First-principles data

| formula | symmetry | theory | remark | result | experiment |
|---|---|---|---|---|---|
| C₁₅H₁₆N₅O₃ | P1̄, no. 2 | r²SCAN+rVV10 | - | average Bader volume per C atom 9.4 Å^3; average Bader volume per H atom 5.7 Å^3; average Bader volume per O atom 17.2 Å^3; average Bader volume per N atom 11.8 Å^3 | - |
| KZnB3O6 | P-1 | r2SCAN | - | m*_DOS (electrons) 0.59 m₀; conduction-band effective DOS at 300 K 1.1e+19 cm^-3; energy separation to the next conduction band 2.32 eV; hole effective mass 4.2 m₀; mdh* 7.2 m₀; hole effective density of states (Nv) at 300 K 4.8e+20 cm^-3 | - |
| TiVB4 | Immm | r2SCAN | - | absolute value of eQV_zz/h at the vanadium nucleus 2.63 MHz; highest nuclear quadrupole resonance frequency of vanadium 0.560 MHz; electric field gradient (EFG) Vzz at boron nuclei 0.36 ×10²¹ V/m²; asymmetry parameter of the electric field gradient at B 0.29; absolute value of eQV_zz/h at the boron nucleus 0.358 MHz; highest nuclear quadrupole resonance frequency of boron 0.181 MHz | - |
| Cs1 F5 Hg1 Pd1 | Imma, no. 74 | r2SCAN | - | volume 18.4 A^3/atom | - |
| Ge1 P1 Pd2 Sr1 | I4mm, no. 107 | r2SCAN | - | enthalpy of formation -0.82 eV atom⁻¹ | - |
| B4 Na1 Nb1 | P6/mmm, no. 191 | r2SCAN | - | average Na Bader charge 0.81 e; average Nb Bader charge 1.54 e; average B Bader charge -0.59 e | - |
| Cr1 O12 P3 Ti1 | P1, no. 1 | r²SCAN+U | - | net magnetization 0.06 μB per atom | - |
| MgAu8Al2 | C2/m | r2SCAN | - | unscreened intraband plasma energy 5.98 eV; lowest bare plasma energy over all polarisations 5.43 eV; plasmonic figure of merit −ε′/ε″ at 633 nm 0.95; solar energy absorption of an opaque layer 25 %; visible light transmittance of a 10 nm film 26 %; width of the hyperbolic region 0.00 eV | - |
| pseudo-scheelite CsReO₄ | - | r2SCAN | - | closest Re–O contact distance 1.73 angstrom; closest Cs–O contact distance 3.11 angstrom | - |
| Np1 O4 Sr2 | Pbam, no. 55 | r2SCAN | - | magnitude of the Np spin magnetic moment with spin-orbit coupling 2.43 μB; total spin magnetic moment with spin-orbit coupling 2.86 μB per formula unit | - |
| S3 Si1 Sn1 | P2₁/c, no. 14 | r²SCAN+rVV10 | - | C46 -2.1 GPa | - |
| Au1 Ca4 Zn3 | Pmm2, no. 25 | r2SCAN | - | unscreened intraband plasma energy 4.55 eV; lowest bare plasma energy over all polarisations 3.31 eV; energy of the lowest plasmon mode 4.05 eV; energy width of the transparent range above the plasmon 0.00 eV; plasmonic figure of merit −ε′/ε″ at 633 nm 1.6; solar energy absorption of an opaque layer 27 % | - |
| Ge6 Lu4 Zn5 | Cmc2₁, no. 36 | r2SCAN | - | electron occupation of the 5d subshell per lutetium atom 2.3; normalized first moment of the occupied Lu 5d projected density of states about EF -3.52 eV; electron occupation of the 4f subshell per lutetium atom 14; normalized first moment of the occupied Lu 4f projected density of states about EF -5.66 eV; electron occupation of the 3d subshell per zinc atom 9.9; normalized first moment of the occupied Zn 3d projected density of states about EF -8.18 eV | - |
| Ag3 Au1 Ba8 | R3̄m, no. 166 | r²SCAN+rVV10 | metallic, and in good metals electrons carry most of the heat | Pugh's ratio B/G 2.15; compressional wave velocity 2.08 km/s; transverse sound velocity 1.11 km/s; average sound velocity 1.24 km/s; Debye temperature TD 101 K; lower limit of lattice thermal conductivity 0.18 W/m-K | - |
| In2SnTe | I-42d | r²SCAN+rVV10 | - | E(VB) − E(VB−1) 0.00 eV | - |
| Br8 Fe2 Y1 | Cm, no. 8 | r²SCAN+U+rVV10 | - | closest Fe–Br contact distance 2.28 angstrom; closest Y–Br contact distance 2.72 angstrom | - |
| F5 Mg1 V1 | P2₁/c, no. 14 | r²SCAN+U | - | enthalpy of formation -3.43 eV atom⁻¹ | - |
| C17H13ClO6 | P-1 | r²SCAN+rVV10 | - | volume 9.2 A^3/atom | - |
| Bi7 O18 Ta3 | C2/m, no. 12 | r2SCAN | - | modulus of rigidity (G) 53.0 GPa; Young's modulus 132 GPa; lateral contraction ratio ν 0.24; density ρ 9.33 g cm⁻³; bulk modulus B 70.4 GPa; universal anisotropy factor AU 1.6 | Bi7 O18 Ta3 (phase not stated): density 9.395 g/cm³ (from XRD lattice parameters) |
| B2 Pd7 Sr3 | R3̄m, no. 166 | r2SCAN | - | average Bader volume per Sr atom 17.9 Å^3; average Bader volume per Pd atom 20.3 Å^3; average Bader volume per B atom 7.6 Å^3 | - |
| Tl2Sn2Si2O7 | P-3m1 | r2SCAN | - | modulus of rigidity (G) 24.3 GPa; Young's modulus 62.8 GPa; lateral contraction ratio ν 0.29; density ρ 6.22 g cm⁻³; bulk modulus B 43.4 GPa; universal anisotropy factor AU 1.9 | - |
| BaCuSi4O10 | P4/ncc | r2SCAN | - | valence-band separation Ev1 − Ev2 within the VBM spin channel 0.00 eV; splitting between the highest spin-up and highest spin-down valence states 0.69 eV | - |
| Be1 Ca2 N2 | I4/mmm, no. 139 | r²SCAN+SOC | - | SOC-corrected r2SCAN band gap 1.46 eV | - |
| Co2 Fe1 Ge2 | Pmma, no. 51 | HSE06 | - | theoretical bandgap energy 0.00 eV | - |